{"formula": "Si(100)(2×1) with two H atoms per dimer (one on each Si)", "case": "etch step (*Si)2(*SiH)SnH + H(g) → (*Si)2SnH2 + *SiH• (H• breaking the Sn-Si dimer bond, from the Sn side; Sn in place of the reacting Si atom), cell area 1.18 nm²", "xc": "RPBE//r2SCAN+rVV10", "remark": "not checked against measurements", "reaction energy from separated reactants to product [eV]": -0.78}
{"formula": "HCOOH* → CHOH* + O* on Ir(211) already carrying 9.1 × 10¹⁴ CO/cm²", "case": "supercell area of 1.09 nm²", "xc": "rev-vdW-DF2", "remark": "not checked against measurements", "ΔE of reaction with adsorbates at infinite separation [eV]": 0.99}
{"formula": "the reaction Mo(N(CH3)2)2N* → Mo(N(CH3)2)2* + N* on Mo/N-terminated β-Mo2N(001)", "xc": "r2SCAN+rVV10//rev-vdW-DF2", "remark": "this method puts whole depositions too far uphill", "ΔE of reaction with adsorbates at infinite separation [eV]": 0.31}
{"formula": "ligand dissociation step Al(CH3CH(CH2)CH3)(CH2CHCH2)_ads → Al(CH2CHCH2)_ads + CH3CH(CH2)CH3_ads on the Al-terminated Ni2Al3(10-11) slab", "xc": "r2SCAN+rVV10//rev-vdW-DF2", "remark": "this method puts whole depositions too far uphill", "ΔE of reaction with adsorbates at infinite separation [eV]": -0.12}
{"formula": "the reaction cyclo[CH2CHCHCH2CHCHCHCH]* → cyclo[CCH2CHCHCHCHCH2CH]* + H* on Al/Cu-terminated θ-CuAl2(101)", "xc": "r2SCAN+rVV10//rev-vdW-DF2", "remark": "not checked against measurements; the surface itself rearranges", "ΔE of reaction with adsorbates at infinite separation [eV]": -0.13}
{"formula": "fluorinated monoclinic HfO2(-111), with 18.3 F per nm²", "case": "ligand transfer F* + CF3COOH → CF3COO* + HF, which hands CF3COO to a top Hf atom (originally bonded to 5 F and 3 O), 1.31 nm² cell", "xc": "rev-vdW-DF2//r2SCAN+rVV10", "remark": "not checked against measurements; the ligand ends on another atom; the starting site has a lower form; the surface is metastable, as it has a lower form", "reaction energy from the separated reactants to the separated products [eV]": -0.21}
{"formula": "reaction Zr(CH3)2Cp2* + H* → Zr(CH3)2(Cp)* + CpH* on Si-terminated ZrSi2(021) (axes c < a < b)", "xc": "optB88-vdW//rev-vdW-DF2", "remark": "this method puts whole depositions too far uphill", "ΔE of reaction with adsorbates at infinite separation [eV]": -0.15}
{"formula": "reaction Al(CH3CH(CH2)CH3)(iPr-amd)* → Al(CH3CH(CH2)CH3)* + iPr-amd* on Al/Cu-terminated η2-CuAl(001) (axes b < c < a)", "case": "iPr-amd: N,N'-diisopropylacetamidinate", "xc": "RPBE//rev-vdW-DF2", "remark": "this method puts whole depositions too far uphill", "ΔE of reaction with adsorbates at infinite separation [eV]": -0.48}
{"formula": "dissociation step *CH2CCC → *CH2C + *C2 on the (110) facet of CoSi2 terminated by both Co and Si", "xc": "rev-vdW-DF2", "remark": "not checked against measurements", "ΔE of reaction with adsorbates at infinite separation [eV]": 0.79}
{"formula": "amorphous sp²-BN", "case": "reaction B-N + HBr → B-Br + H-N of one molecule with one B-N bond, breaking one 1.45 Å bond, chosen for its low saddle-point energy, between an attacked B with 3 N ligands and a leaving N linking 3 B at 112° and 115° to the bond", "xc": "rev-vdW-DF2 on r2SCAN+rVV10 geometries", "remark": "the same calculation in r2SCAN+rVV10 missed its lab check on reaction energies; the glass is a bond-switching model; the molecule splits at another bond first; the attacked bond doesn't fully break", "energy of reaction from the separated gas molecule and glass, negative when energetically favored [eV]": -0.93}
{"formula": "SiH3CH3(ads) → CH3(ads) + SiH3(ads) on the Si-terminated (10-12) surface of TaSi2 at a N(CH3)2 precoverage of 3.9 nm⁻²", "case": "supercell area of 1.53 nm²", "xc": "optB88-vdW//rev-vdW-DF2", "remark": "not checked against measurements; an adsorbed state may be short-lived; the surface itself rearranges; the layer rearranges into a higher form than its reference, and a lower one may exist", "ΔE of reaction with adsorbates at infinite separation [eV]": 0.33}
{"formula": "HCHO(ad) → HCO(ad) + H(ad) on Mo(110) with toluene precoverage 1.1 nm⁻²", "case": "supercell area of 1.75 nm²", "xc": "r2SCAN+rVV10//rev-vdW-DF2", "remark": "not checked against measurements", "ΔE of reaction with adsorbates at infinite separation [eV]": -0.52}
{"formula": "dissociation step SiBr2CH3(a) → CH3(a) + SiBr2(a) on the Si-terminated (10-11) slab of hexagonal MoSi2", "xc": "r2SCAN+rVV10//rev-vdW-DF2", "remark": "not checked against measurements", "ΔE of reaction with adsorbates at infinite separation [eV]": -0.49}
{"formula": "WO3 (amorphous)", "case": "reaction W-O + HBr → W-Br + H-O of one molecule with one W-O bond, at one 1.7 Å bond picked for a low transition state, with the attacked W bonded to 5 O, and the leaving O to 1 W", "xc": "rev-vdW-DF2 on r2SCAN+rVV10 geometries", "remark": "the same calculation in r2SCAN+rVV10 missed its lab check on reaction energies; a learned potential made the glass; other bonds change too; its cells are open ones, with large voids; the search is unsure in glasses with a metal; the attacked bond doesn't fully break", "energy of reaction from the separated gas molecule and glass, negative when energetically favored [eV]": -1.05}
{"formula": "the reaction H2* → 2 H* on Ru/Si-terminated CsCl-type RuSi(110) precovered with 6.2 P per nm²", "case": "0.97 nm² cell", "xc": "optB88-vdW//rev-vdW-DF2", "remark": "not checked against measurements", "ΔE of reaction with adsorbates at infinite separation [eV]": 0.07}
{"formula": "the reaction CO* → C* + O* on Al/Co-terminated CoAl(110)", "xc": "r2SCAN+rVV10//rev-vdW-DF2", "remark": "not checked against measurements; the slab's lower magnetic state isn't used", "ΔE of reaction with adsorbates at infinite separation [eV]": 0.12}